With GGA-PBEsol, we obtain for MnTaB2 in Amm2, #38 ((010)-plane biaxial strain: +1.5%) a density of states within about 0.2 eV of the Fermi level of 0.526 states/eV per atom, a mean Fermi velocity of 3.035 10⁵ m/s, a spin polarisation near the Fermi level of 34.90 %, a largest spin moment on one atom of 1.778 μB, an energy relative to the unstrained cell of 6.416 meV/atom and a mean in-plane stress, positive in tension of 7.305 GPa.
With PET-OMAD-S+D3(BJ) (machine-learned potential), we obtain for Rb2TeCl3Br3 in R3m, #160 (remark: without LO-TO splitting) a highest zone-center phonon frequency of 265 cm⁻¹.
Calculations on Ni3Pd3GeSi2 in P-6, #174 with PBE+rVV10L (remark: doubtful: it includes the strain energy of another functional's geometry) yield a formation energy of -0.59 eV per atom.
Calculations on ordered Ge0.5Si0.5C in P-6m2, #187 (ordered P-6m2 structure with 50% unlike-atom pairs) with rev-vdW-DF2 yield a formation energy of 0.55 eV per atom.
Calculations on fcc titanium with GGA-PBE yield a density of states within about 0.2 eV of the Fermi level of 1.718 states/eV per atom, a mean Fermi velocity of 3.392 10⁵ m/s, a shear modulus (Hill average) of 37.71 GPa, a Young's modulus (Hill average) of 101.3 GPa, an elastic constant C11 of 133.3 GPa and an elastic constant C12 of 94.81 GPa. In the lab, Ti (P63/mmc) shows a shear modulus of 43 GPa (approximate) and a Young's modulus of 120 GPa (typical value).
With LDA (VWN), we obtain for AlMn3C in Pm-3m, #221 (moments aligned ferromagnetically) a net magnetic moment of 0.75 μB per atom. Measurements on AlMn3C (cubic perovskite, Pm-3m) find a saturation moment per atom of 0.75 μB.
Calculations on Sn2GeSi5 in Pm (+3% biaxial strain in the (100) plane) with GGA-PBE yield a theoretical band gap of 0.00 eV.
Calculations on L12 scandium trialuminide with SevenNet-l3i5 (machine-learned potential) yield a volume of 17.4 Å³ per atom.